Relaxed structures from a DFT study of interstitial Na at the Zn core of the 30° Shockley partial in ZnTe (F-43m)

They can include metastable forms and reference structures, such as a clean host or a free molecule. Learned potentials proposed many of the starting structures, and made any amorphous part.

The defect in the perfect supercell (NaTe288Zn288, net moment 1 μB), relaxed in r2SCAN:
577
Lattice="22.469 -21.184 0 22.469 21.184 0 0 0 17.2967" pbc="T T T"
Te 22.47 -18.538 0.002
Zn 24.966 -17.656 0.002
Te 17.476 -15.005 0.002
Te 24.965 -15.008 0.001
Zn 19.973 -14.125 0.002
Zn 27.461 -14.126 0.002
Te 12.484 -11.472 0.003
Te 19.971 -11.477 0.001
Te 27.459 -11.478 0
Zn 14.98 -10.592 0.002
Zn 22.467 -10.596 0.001
Zn 29.956 -10.597 0.001
Te 14.979 -7.945 0.002
Te 22.462 -7.949 0
Te 29.929 -7.947 0.005
Zn 9.991 -7.059 0.002
Zn 17.475 -7.063 0.001
Zn 24.954 -7.063 0
Te 9.989 -4.412 0.002
Te 17.476 -4.416 0
Zn 4.997 -3.53 0.003
Zn 12.485 -3.531 0.001
Zn 19.972 -3.536 -0.001
Te 4.996 -0.882 0.002
Te 12.485 -0.884 0.001
Te 19.975 -0.89 0.001
Te 34.944 -0.854 0.006
Te 42.444 -0.887 0.002
Zn 0.002 -0.003 0.003
Zn 7.492 0 0.002
Zn 14.981 -0.003 0.001
Zn 22.469 -0.002 0
Zn 37.451 0.004 0.002
Te 7.492 2.648 0.001
Te 14.982 2.644 0.002
Te 22.471 2.645 0.004
Te 29.958 2.653 0
Te 37.449 2.652 0.001
Zn 9.989 3.53 0.002
Zn 17.482 3.519 0.003
Zn 24.966 3.531 0.002
Zn 32.452 3.542 0.002
Zn 39.947 3.532 0.002
Te 9.991 6.177 0.001
Te 17.483 6.162 0.01
Te 24.968 6.178 0.006
Te 32.455 6.188 0.003
Zn 12.488 7.068 0.002
Zn 19.974 7.059 0.011
Zn 27.463 7.064 0.004
Zn 34.953 7.065 0.002
Te 19.977 9.707 0.017
Te 27.466 9.711 0.006
Zn 22.472 10.592 0.012
Zn 29.961 10.596 0.004
Te 22.486 13.24 0.011
Te 29.965 13.243 0.004
Zn 24.978 14.122 0.004
Te 24.971 16.771 0.004
Zn 19.968 17.647 0.003
Zn 15.043 10.471 0.096
Zn 17.61 14.102 0.096
Te 15.274 13.031 0.469
Te 33.72 -7.939 2.139
Te 36.2 -4.431 2.14
Zn 21.221 -17.657 2.163
Te 21.22 -15.009 2.163
Te 28.714 -15.004 2.162
Zn 16.228 -14.122 2.164
Zn 23.716 -14.127 2.163
Te 16.227 -11.475 2.164
Te 23.715 -11.479 2.163
Te 31.215 -11.473 2.159
Zn 11.236 -10.589 2.164
Zn 18.723 -10.594 2.163
Zn 26.21 -10.596 2.162
Te 11.237 -7.942 2.164
Te 18.72 -7.947 2.163
Te 26.198 -7.948 2.163
Zn 13.732 -7.061 2.163
Zn 21.215 -7.065 2.161
Zn 28.689 -7.061 2.165
Te 6.246 -4.411 2.165
Te 13.732 -4.414 2.163
Te 21.218 -4.418 2.161
Te 28.703 -4.412 2.157
Zn 8.741 -3.53 2.164
Zn 16.228 -3.533 2.162
Zn 23.712 -3.532 2.159
Zn 31.198 -3.525 2.155
Zn 38.698 -3.543 2.156
Te 1.254 -0.88 2.165
Te 8.74 -0.883 2.164
Te 16.229 -0.887 2.163
Te 23.716 -0.885 2.161
Te 31.203 -0.877 2.158
Te 38.697 -0.891 2.16
Zn 3.75 0.002 2.164
Zn 11.236 -0.003 2.164
Zn 18.726 -0.009 2.163
Zn 26.21 0.002 2.159
Zn 33.695 0.021 2.166
Zn 41.194 -0.005 2.163
Te 3.748 2.649 2.164
Te 11.235 2.643 2.164
Te 18.729 2.636 2.167
Te 26.213 2.649 2.163
Te 41.193 2.644 2.163
Te 33.7 2.664 2.164
Zn 6.245 3.532 2.163
Zn 13.731 3.523 2.165
Zn 21.222 3.526 2.167
Zn 28.708 3.535 2.161
Zn 36.201 3.535 2.163
Te 13.736 6.168 2.165
Te 21.226 6.174 2.171
Te 28.711 6.182 2.165
Te 36.2 6.182 2.164
Zn 16.258 6.978 2.212
Zn 8.743 7.062 2.162
Zn 23.72 7.061 2.169
Zn 31.205 7.069 2.164
Te 23.724 9.708 2.172
Te 31.208 9.715 2.166
Zn 11.246 10.595 2.156
Zn 18.746 10.577 2.196
Zn 26.218 10.594 2.169
Te 26.226 13.242 2.168
Zn 21.31 14.123 2.213
Zn 28.719 14.126 2.165
Te 21.233 16.77 2.166
Zn 23.725 17.657 2.166
Zn 36.234 -7.086 2.292
Te 16.283 9.599 2.251
Te 18.846 13.225 2.251
Te 22.47 -18.538 4.326
Zn 24.967 -17.655 4.325
Te 17.475 -15.008 4.325
Te 24.967 -15.007 4.325
Zn 19.972 -14.126 4.325
Zn 27.464 -14.124 4.324
Te 12.483 -11.472 4.326
Te 19.97 -11.479 4.325
Te 27.463 -11.476 4.322
Zn 14.979 -10.592 4.325
Zn 22.466 -10.597 4.324
Zn 29.96 -10.593 4.319
Te 14.978 -7.945 4.325
Te 22.459 -7.949 4.323
Te 29.957 -7.944 4.314
Zn 9.992 -7.059 4.327
Zn 17.472 -7.064 4.323
Zn 24.951 -7.062 4.321
Zn 32.457 -7.063 4.294
Te 9.989 -4.412 4.326
Te 17.474 -4.417 4.324
Te 24.959 -4.415 4.32
Te 32.454 -4.412 4.308
Te 39.948 -4.422 4.322
Zn 5.001 -3.527 4.328
Zn 12.485 -3.532 4.326
Zn 19.97 -3.537 4.322
Zn 27.453 -3.527 4.316
Zn 34.954 -3.532 4.295
Te 4.998 -0.879 4.327
Te 12.484 -0.885 4.326
Te 19.973 -0.891 4.325
Te 27.457 -0.88 4.32
Te 34.95 -0.881 4.315
Te 42.443 -0.887 4.325
Zn 0.001 -0.003 4.326
Zn 7.494 0.002 4.326
Zn 14.981 -0.007 4.326
Zn 22.467 -0.003 4.323
Zn 29.951 0.007 4.316
Zn 37.449 -0.002 4.32
Te 7.493 2.65 4.326
Te 14.982 2.639 4.327
Te 22.471 2.644 4.328
Te 37.448 2.646 4.323
Te 29.956 2.654 4.322
Zn 9.99 3.532 4.326
Zn 17.489 3.49 4.344
Zn 24.965 3.531 4.325
Zn 32.449 3.545 4.323
Zn 39.946 3.528 4.325
Te 9.992 6.18 4.324
Te 24.969 6.178 4.33
Te 32.453 6.189 4.326
Zn 19.988 7.046 4.344
Zn 12.491 7.06 4.324
Zn 27.463 7.065 4.327
Zn 34.952 7.065 4.325
Te 12.493 9.71 4.321
Te 27.467 9.712 4.33
Zn 22.489 10.584 4.344
Zn 29.961 10.598 4.327
Te 29.966 13.245 4.328
Zn 25.009 14.126 4.346
Te 24.976 16.773 4.328
Zn 19.977 17.647 4.325
Te 17.504 6.127 4.368
Te 19.998 9.692 4.355
Zn 15 10.575 4.351
Te 15.002 13.225 4.446
Te 22.527 13.232 4.369
Zn 17.499 14.11 4.351
Zn 21.222 -17.656 6.487
Te 21.221 -15.008 6.487
Te 28.713 -15.005 6.486
Zn 16.228 -14.124 6.487
Zn 23.717 -14.126 6.486
Te 16.226 -11.476 6.487
Te 23.715 -11.478 6.485
Te 31.209 -11.474 6.483
Zn 11.236 -10.588 6.488
Zn 18.722 -10.595 6.486
Zn 26.211 -10.595 6.482
Te 11.238 -7.942 6.489
Te 18.716 -7.948 6.485
Te 26.204 -7.946 6.478
Te 33.699 -7.942 6.468
Zn 13.733 -7.061 6.488
Zn 21.209 -7.065 6.482
Zn 28.698 -7.06 6.468
Zn 36.195 -7.058 6.545
Te 6.249 -4.41 6.49
Te 13.732 -4.415 6.488
Te 21.216 -4.419 6.484
Te 28.703 -4.411 6.474
Te 36.196 -4.409 6.468
Zn 8.744 -3.528 6.489
Zn 16.228 -3.535 6.488
Zn 23.709 -3.531 6.48
Zn 31.197 -3.524 6.462
Zn 38.698 -3.534 6.48
Te 1.251 -0.884 6.488
Te 8.742 -0.881 6.488
Te 16.229 -0.889 6.489
Te 23.713 -0.884 6.485
Te 31.201 -0.877 6.475
Te 38.697 -0.885 6.484
Zn 3.747 0 6.488
Zn 11.238 0 6.488
Zn 18.73 -0.021 6.494
Zn 26.207 0.004 6.48
Zn 33.697 0.011 6.469
Zn 41.195 -0.003 6.486
Te 3.747 2.648 6.487
Te 11.238 2.648 6.488
Te 18.737 2.622 6.504
Te 41.194 2.645 6.487
Te 26.212 2.65 6.487
Te 33.7 2.658 6.479
Zn 6.244 3.53 6.487
Zn 13.737 3.526 6.488
Zn 21.228 3.52 6.495
Zn 28.705 3.538 6.482
Zn 36.199 3.533 6.483
Te 13.738 6.174 6.488
Te 21.235 6.166 6.504
Te 28.71 6.184 6.488
Te 36.2 6.181 6.486
Zn 16.239 7.044 6.505
Zn 8.741 7.061 6.485
Zn 23.728 7.055 6.498
Zn 31.204 7.074 6.485
Te 16.245 9.69 6.515
Te 23.735 9.701 6.505
Te 31.208 9.719 6.489
Zn 11.239 10.592 6.479
Zn 18.739 10.582 6.507
Zn 26.227 10.591 6.497
Te 18.748 13.231 6.515
Te 26.243 13.239 6.505
Zn 21.241 14.119 6.506
Zn 28.732 14.127 6.496
Te 21.228 16.767 6.489
Zn 23.724 17.652 6.489
Te 22.47 -18.538 8.649
Zn 24.967 -17.656 8.649
Te 17.475 -15.006 8.649
Te 24.965 -15.008 8.648
Zn 19.972 -14.126 8.648
Zn 27.462 -14.126 8.647
Te 19.969 -11.478 8.648
Te 27.458 -11.477 8.645
Zn 14.98 -10.591 8.649
Zn 22.465 -10.597 8.646
Zn 29.953 -10.595 8.641
Te 22.454 -7.95 8.642
Te 29.934 -7.945 8.633
Zn 17.474 -7.064 8.649
Zn 24.944 -7.062 8.632
Zn 32.421 -7.054 8.599
Te 17.475 -4.417 8.65
Te 24.955 -4.415 8.64
Te 32.443 -4.405 8.626
Te 39.95 -4.417 8.643
Zn 27.446 -3.525 8.63
Zn 34.933 -3.501 8.599
Te 27.455 -0.879 8.64
Te 34.943 -0.859 8.634
Te 42.443 -0.885 8.649
Zn 0.002 -0.003 8.65
Zn 7.493 0.001 8.65
Zn 29.947 0.013 8.631
Zn 37.449 0.005 8.641
Te 7.492 2.648 8.649
Te 29.955 2.658 8.642
Te 37.448 2.652 8.646
Zn 9.989 3.53 8.649
Zn 39.946 3.53 8.648
Zn 32.447 3.551 8.633
Te 9.989 6.178 8.649
Te 32.453 6.194 8.645
Zn 12.489 7.056 8.648
Zn 34.953 7.066 8.648
Te 12.488 9.706 8.642
Zn 19.98 17.65 8.649
Te 12.484 -11.471 8.65
Te 14.979 -7.945 8.65
Zn 9.996 -7.058 8.654
Te 9.99 -4.411 8.651
Zn 4.998 -3.529 8.651
Zn 12.486 -3.53 8.65
Zn 19.972 -3.54 8.65
Te 4.997 -0.882 8.65
Te 12.486 -0.883 8.65
Te 19.977 -0.895 8.656
Zn 14.982 -0.004 8.65
Zn 22.47 -0.005 8.651
Te 14.983 2.643 8.651
Te 22.474 2.641 8.657
Zn 17.483 3.515 8.657
Zn 24.968 3.528 8.653
Te 17.49 6.16 8.663
Te 24.974 6.175 8.66
Zn 19.983 7.052 8.662
Zn 27.467 7.063 8.654
Te 19.988 9.699 8.667
Te 27.471 9.709 8.659
Zn 14.99 10.578 8.667
Zn 22.482 10.586 8.662
Zn 29.964 10.597 8.655
Te 14.993 13.231 8.665
Te 22.492 13.235 8.663
Te 29.971 13.243 8.658
Zn 17.493 14.118 8.668
Zn 24.983 14.123 8.658
Te 24.972 16.771 8.652
Zn 21.223 -17.655 10.811
Te 21.22 -15.008 10.811
Te 28.709 -15.009 10.81
Zn 16.23 -14.12 10.811
Zn 23.716 -14.128 10.81
Te 16.228 -11.474 10.812
Te 23.711 -11.48 10.809
Te 31.198 -11.479 10.806
Zn 11.238 -10.589 10.814
Zn 18.724 -10.594 10.811
Zn 26.206 -10.598 10.806
Te 33.667 -7.956 10.761
Te 11.24 -7.942 10.815
Te 18.721 -7.947 10.811
Te 26.177 -7.95 10.795
Zn 13.735 -7.06 10.813
Zn 21.217 -7.067 10.809
Zn 28.658 -7.057 10.774
Zn 36.194 -7.057 10.782
Te 6.245 -4.411 10.814
Te 13.733 -4.413 10.812
Te 21.22 -4.42 10.811
Te 28.687 -4.41 10.793
Te 36.199 -4.375 10.761
Zn 8.741 -3.53 10.813
Zn 16.229 -3.533 10.812
Zn 23.714 -3.534 10.807
Zn 31.17 -3.505 10.763
Zn 38.715 -3.517 10.8
Te 1.251 -0.884 10.812
Te 8.74 -0.882 10.812
Te 16.23 -0.886 10.813
Te 23.718 -0.887 10.812
Te 31.195 -0.862 10.794
Te 38.697 -0.873 10.807
Zn 3.748 -0.001 10.812
Zn 11.237 -0.001 10.812
Zn 18.727 -0.008 10.815
Zn 26.212 0 10.808
Zn 33.681 0.049 10.775
Zn 41.198 0.002 10.811
Te 3.746 2.646 10.811
Te 11.237 2.646 10.812
Te 18.73 2.638 10.82
Te 26.216 2.647 10.814
Te 41.194 2.649 10.811
Te 33.695 2.685 10.797
Zn 6.243 3.527 10.811
Zn 13.734 3.526 10.813
Zn 21.225 3.526 10.818
Zn 28.71 3.534 10.809
Zn 36.202 3.54 10.807
Te 13.736 6.173 10.812
Te 21.228 6.173 10.824
Te 28.714 6.181 10.816
Te 36.201 6.186 10.81
Zn 16.239 7.041 10.819
Zn 8.737 7.055 10.81
Zn 23.723 7.059 10.82
Zn 31.208 7.068 10.813
Te 16.244 9.684 10.818
Te 23.726 9.706 10.825
Te 31.211 9.714 10.816
Zn 11.228 10.569 10.799
Zn 18.736 10.584 10.825
Zn 26.22 10.592 10.82
Te 18.753 13.233 10.819
Te 26.225 13.24 10.821
Zn 21.244 14.12 10.82
Zn 28.718 14.125 10.817
Te 21.227 16.769 10.813
Zn 23.723 17.652 10.814
Te 29.87 -7.954 12.939
Zn 32.332 -7.064 12.896
Te 32.41 -4.382 12.937
Zn 34.912 -3.413 12.895
Te 34.931 -0.795 12.94
Te 15.013 13.216 12.916
Te 22.47 -18.538 12.974
Zn 24.966 -17.658 12.973
Te 17.477 -15.001 12.973
Te 24.962 -15.01 12.973
Zn 19.974 -14.123 12.973
Zn 27.458 -14.131 12.972
Te 12.485 -11.472 12.976
Te 19.971 -11.476 12.973
Te 27.45 -11.483 12.97
Zn 14.981 -10.591 12.975
Zn 22.467 -10.596 12.973
Zn 29.947 -10.606 12.969
Te 14.981 -7.944 12.975
Te 22.461 -7.949 12.972
Zn 9.992 -7.059 12.976
Zn 17.476 -7.063 12.973
Zn 24.954 -7.064 12.97
Te 9.989 -4.412 12.975
Te 17.477 -4.416 12.973
Te 24.96 -4.416 12.97
Te 39.949 -4.412 12.964
Zn 4.996 -3.531 12.976
Zn 12.485 -3.53 12.974
Zn 19.973 -3.536 12.973
Zn 27.453 -3.529 12.965
Te 4.995 -0.883 12.975
Te 12.485 -0.883 12.974
Te 19.976 -0.89 12.975
Te 27.46 -0.882 12.97
Te 42.444 -0.883 12.974
Zn 0.003 -0.003 12.974
Zn 7.492 -0.001 12.974
Zn 14.982 -0.002 12.975
Zn 22.47 -0.003 12.974
Zn 29.953 0.008 12.966
Zn 37.456 0.016 12.97
Te 7.491 2.646 12.974
Te 14.982 2.645 12.976
Te 22.473 2.644 12.979
Te 29.958 2.654 12.972
Te 37.451 2.662 12.971
Zn 9.988 3.528 12.974
Zn 17.481 3.522 12.98
Zn 24.968 3.53 12.976
Zn 32.452 3.543 12.972
Zn 39.95 3.536 12.973
Te 9.987 6.175 12.973
Te 17.483 6.168 12.985
Te 24.97 6.177 12.982
Te 32.456 6.189 12.975
Zn 12.486 7.054 12.974
Zn 19.977 7.058 12.984
Zn 27.465 7.063 12.978
Zn 34.954 7.065 12.975
Te 12.483 9.704 12.963
Te 19.978 9.706 12.991
Te 27.467 9.71 12.981
Zn 14.986 10.574 12.966
Zn 22.474 10.59 12.985
Zn 29.962 10.596 12.978
Te 22.481 13.238 12.986
Te 29.966 13.242 12.978
Zn 17.494 14.122 12.966
Zn 24.975 14.122 12.982
Te 24.969 16.77 12.977
Zn 19.98 17.652 12.975
Zn 35.1 -6.281 13.286
Zn 21.227 -17.651 15.136
Te 21.222 -15.004 15.136
Te 28.703 -15.015 15.135
Zn 16.229 -14.122 15.137
Zn 23.719 -14.125 15.136
Te 16.228 -11.475 15.137
Te 23.715 -11.478 15.135
Te 31.19 -11.494 15.133
Zn 11.237 -10.589 15.138
Zn 18.724 -10.594 15.136
Zn 26.21 -10.596 15.135
Te 33.545 -7.969 15.079
Te 11.238 -7.942 15.137
Te 18.722 -7.947 15.136
Te 26.198 -7.947 15.134
Zn 13.733 -7.061 15.136
Zn 21.216 -7.065 15.135
Zn 28.69 -7.061 15.137
Te 6.245 -4.411 15.138
Te 13.733 -4.414 15.136
Te 21.22 -4.418 15.135
Te 28.699 -4.413 15.128
Te 36.17 -4.253 15.079
Zn 8.741 -3.529 15.137
Zn 16.229 -3.533 15.135
Zn 23.714 -3.533 15.133
Zn 31.187 -3.516 15.133
Zn 38.713 -3.507 15.118
Te 1.249 -0.886 15.137
Te 8.741 -0.882 15.136
Te 16.229 -0.886 15.136
Te 23.718 -0.886 15.135
Te 31.202 -0.872 15.129
Te 38.709 -0.86 15.133
Zn 3.745 -0.004 15.137
Zn 11.237 0 15.136
Zn 18.727 -0.008 15.136
Zn 26.212 0.001 15.133
Zn 33.695 0.02 15.138
Zn 41.205 0.012 15.137
Te 3.743 2.643 15.136
Te 11.237 2.648 15.136
Te 18.73 2.638 15.139
Te 26.215 2.648 15.137
Te 33.7 2.665 15.136
Te 41.199 2.657 15.136
Zn 6.239 3.523 15.136
Zn 13.735 3.53 15.138
Zn 21.224 3.528 15.14
Zn 28.709 3.535 15.135
Zn 36.202 3.537 15.136
Te 13.736 6.178 15.137
Te 21.225 6.175 15.146
Te 28.712 6.181 15.139
Te 36.201 6.183 15.137
Zn 8.73 7.045 15.136
Zn 16.235 7.06 15.145
Zn 23.72 7.061 15.142
Zn 31.207 7.068 15.138
Te 23.722 9.708 15.146
Te 31.209 9.714 15.139
Zn 11.217 10.568 15.118
Zn 26.217 10.592 15.142
Te 26.225 13.24 15.141
Zn 21.224 14.116 15.146
Zn 28.718 14.125 15.139
Te 21.222 16.766 15.139
Zn 23.718 17.65 15.139
Te 16.23 9.705 15.151
Zn 18.726 10.591 15.152
Te 18.728 13.24 15.151
Na 36.369 -7.179 15.599
Zn 32.417 -7.054 17.291
Te 24.961 -4.415 17.295
Te 32.444 -4.406 17.285
Te 39.943 -4.431 17.291
Zn 27.454 -3.529 17.294
Zn 34.931 -3.498 17.292
Te 27.46 -0.882 17.294
Zn 29.954 0.007 17.294
Te 12.498 9.717 17.29
